(10-10)-oriented F6NiPd surface (space group R-3), 4.3 Å film; HSE12 (remark: doubtful: the run may have ended in a false, metastable or unconverged electronic or spin state); workfunction 8.9 eV
(100)-oriented CaHfIr surface (space group P4/nmm), 6.7 Å film; r2SCAN+SOC; workfunction 3.5 eV